an α-In2Se3-type monolayer of In2Se2Te (Se-In-Te-In-Se from the bottom), uniform polarization reversal at fixed lattice
functional: LDA
remark: not checked against measurements; rough, as the gap is nearly or fully closed; the gap closes away from the polar form, so it's sensitive to the k-mesh
switching barrier: 9.84 meV per 5-atom cell

Al2SeTe2 quintuple layer of α-In2Se3 type (Te-Al-Te-Al-Se from the top), the polar form is the one with its fourfold metal below, uniform polarization reversal at fixed lattice
functional: LDA
remark: not checked against measurements; rough, as the gap is nearly or fully closed; the gap closes away from the polar form, so it's sensitive to the k-mesh
switching barrier (from the polar form): 117.82 meV per 5-atom cell
switching barrier (back from the reversed form): 41.02 meV per 5-atom cell